Simulation summary

Calculations on Al1 B1 V1 [Cmcm] with DFT (r2SCAN) yield an interband imaginary permittivity ε″ at 3 eV of 21 and an interband imaginary permittivity ε″ at 5 eV of 12.
Calculations on Pt8 Ta1 [I4/mmm] with DFT (r2SCAN) yield an interband imaginary permittivity ε″ at 0.5 eV of 87, an interband imaginary permittivity ε″ at 0.75 eV of 57, an interband imaginary permittivity ε″ at 1 eV of 47, an interband imaginary permittivity ε″ at 1.25 eV of 35, an interband imaginary permittivity ε″ at 1.5 eV of 38 and an interband imaginary permittivity ε″ at 2 eV of 25.
Calculations on Pd4 Pt4 V1 [I4/mmm] with DFT (r2SCAN) yield an interband imaginary permittivity ε″ at 0.5 eV of 107, an interband imaginary permittivity ε″ at 0.75 eV of 86, an interband imaginary permittivity ε″ at 1 eV of 96, an interband imaginary permittivity ε″ at 1.25 eV of 73, an interband imaginary permittivity ε″ at 1.5 eV of 56 and an interband imaginary permittivity ε″ at 2 eV of 30.
With DFT (r2SCAN), we obtain for RhZnIn2 [P63/mmc] an interband imaginary permittivity ε″ at 3 eV of 13 and an interband imaginary permittivity ε″ at 5 eV of 11.
With DFT (r2SCAN), we obtain for Ni2 Pt3 Rh1 [P4/mmm] an interband imaginary permittivity ε″ at 3 eV of 13 and an interband imaginary permittivity ε″ at 5 eV of 5.2.
Calculations on N2 S1 Ti3 [P6₃/mmc] with DFT (r2SCAN) yield an interband imaginary permittivity ε″ at 3 eV of 4.5 and an interband imaginary permittivity ε″ at 5 eV of 6.6.
Calculations on Al1 Ba1 Mg2 Zn4 [R-3m] with DFT (r2SCAN) yield an interband imaginary permittivity ε″ at 0.5 eV of 59, an interband imaginary permittivity ε″ at 0.75 eV of 52, an interband imaginary permittivity ε″ at 1 eV of 34, an interband imaginary permittivity ε″ at 1.25 eV of 24, an interband imaginary permittivity ε″ at 1.5 eV of 31 and an interband imaginary permittivity ε″ at 2 eV of 24.
Calculations on La2Pd2Si3 [Cmcm] with DFT (r2SCAN) yield an interband imaginary permittivity ε″ at 0.5 eV of 43, an interband imaginary permittivity ε″ at 0.75 eV of 31, an interband imaginary permittivity ε″ at 1 eV of 28, an interband imaginary permittivity ε″ at 1.25 eV of 28, an interband imaginary permittivity ε″ at 1.5 eV of 17 and an interband imaginary permittivity ε″ at 2 eV of 18.
With r2SCAN+rVV10, we obtain for Bi2 S1 Sc2 Sr2 [I4/mmm] an interband imaginary permittivity ε″ at 3 eV of 9.8 and an interband imaginary permittivity ε″ at 5 eV of 6.4.
Calculations on In1 Ta1 Zr2 [P4/mmm] with DFT (r2SCAN) yield an interband imaginary permittivity ε″ at 0.5 eV of 41, an interband imaginary permittivity ε″ at 0.75 eV of 33, an interband imaginary permittivity ε″ at 1 eV of 25, an interband imaginary permittivity ε″ at 1.25 eV of 19, an interband imaginary permittivity ε″ at 1.5 eV of 18 and an interband imaginary permittivity ε″ at 2 eV of 18.
Calculations on MgPtAu2 [P4/mmm] with DFT (r2SCAN) yield an interband imaginary permittivity ε″ at 3 eV of 9.7 and an interband imaginary permittivity ε″ at 5 eV of 5.3.
With DFT (r2SCAN), we obtain for La4 Zn3 [R-3m] an interband imaginary permittivity ε″ at 0.5 eV of 76, an interband imaginary permittivity ε″ at 0.75 eV of 42, an interband imaginary permittivity ε″ at 1 eV of 26, an interband imaginary permittivity ε″ at 1.25 eV of 24, an interband imaginary permittivity ε″ at 1.5 eV of 25 and an interband imaginary permittivity ε″ at 2 eV of 19.
Calculations on Ga1 Mn1 Ru1 V1 [P4mm] with DFT (r2SCAN) yield an interband imaginary permittivity ε″ at 3 eV of 25 and an interband imaginary permittivity ε″ at 5 eV of 9.8.
Calculations on Zr6MoBi2 [P-62m] with DFT (r2SCAN) yield an interband imaginary permittivity ε″ at 0.5 eV of 83, an interband imaginary permittivity ε″ at 0.75 eV of 55, an interband imaginary permittivity ε″ at 1 eV of 46, an interband imaginary permittivity ε″ at 1.25 eV of 34, an interband imaginary permittivity ε″ at 1.5 eV of 26 and an interband imaginary permittivity ε″ at 2 eV of 22.
With DFT (r2SCAN), we obtain for Cr2 Mo3 V7 [I4/mmm] an interband imaginary permittivity ε″ at 0.5 eV of 112, an interband imaginary permittivity ε″ at 0.75 eV of 53, an interband imaginary permittivity ε″ at 1 eV of 42, an interband imaginary permittivity ε″ at 1.25 eV of 30, an interband imaginary permittivity ε″ at 1.5 eV of 27 and an interband imaginary permittivity ε″ at 2 eV of 29.
With DFT (r2SCAN), we obtain for Y2InC [R-3m] an interband imaginary permittivity ε″ at 3 eV of 9.9 and an interband imaginary permittivity ε″ at 5 eV of 5.6.
Calculations on Hf2 Rh2 Zr3 [C2/m] with DFT (r2SCAN) yield an interband imaginary permittivity ε″ at 0.5 eV of 79, an interband imaginary permittivity ε″ at 0.75 eV of 54, an interband imaginary permittivity ε″ at 1 eV of 39, an interband imaginary permittivity ε″ at 1.25 eV of 33, an interband imaginary permittivity ε″ at 1.5 eV of 28 and an interband imaginary permittivity ε″ at 2 eV of 22.
With DFT (r2SCAN), we obtain for Ni6Ga2H [Fm-3m] an interband imaginary permittivity ε″ at 3 eV of 7.6 and an interband imaginary permittivity ε″ at 5 eV of 6.3.
With DFT (r2SCAN), we obtain for Cu7 Sn1 [Fm-3m] an interband imaginary permittivity ε″ at 0.5 eV of 117, an interband imaginary permittivity ε″ at 0.75 eV of 73, an interband imaginary permittivity ε″ at 1 eV of 37, an interband imaginary permittivity ε″ at 1.25 eV of 16, an interband imaginary permittivity ε″ at 1.5 eV of 10 and an interband imaginary permittivity ε″ at 2 eV of 8.6.
Calculations on ZrNb2Ga [Cmcm] with DFT (r2SCAN) yield an interband imaginary permittivity ε″ at 0.5 eV of 90, an interband imaginary permittivity ε″ at 0.75 eV of 64, an interband imaginary permittivity ε″ at 1 eV of 43, an interband imaginary permittivity ε″ at 1.25 eV of 30, an interband imaginary permittivity ε″ at 1.5 eV of 29 and an interband imaginary permittivity ε″ at 2 eV of 22.
With DFT (r2SCAN), we obtain for As1 B1 Ba2 Pd6 [R-3m] an interband imaginary permittivity ε″ at 0.5 eV of 72, an interband imaginary permittivity ε″ at 0.75 eV of 40, an interband imaginary permittivity ε″ at 1 eV of 19, an interband imaginary permittivity ε″ at 1.25 eV of 13, an interband imaginary permittivity ε″ at 1.5 eV of 11 and an interband imaginary permittivity ε″ at 2 eV of 18.
With r2SCAN+rVV10, we obtain for Bi1 C1 La2 Mg1 [P4/mmm] an interband imaginary permittivity ε″ at 3 eV of 12 and an interband imaginary permittivity ε″ at 5 eV of 9.1.
Calculations on Sb3 Se2 Te1 Y6 [C2/m] with r2SCAN+rVV10 yield an interband imaginary permittivity ε″ at 3 eV of 8.9 and an interband imaginary permittivity ε″ at 5 eV of 9.0.
Calculations on ZnSc4N3 [P63/mmc] with DFT (r2SCAN) yield an interband imaginary permittivity ε″ at 0.5 eV of 35, an interband imaginary permittivity ε″ at 0.75 eV of 18, an interband imaginary permittivity ε″ at 1 eV of 28, an interband imaginary permittivity ε″ at 1.25 eV of 19, an interband imaginary permittivity ε″ at 1.5 eV of 11 and an interband imaginary permittivity ε″ at 2 eV of 3.4.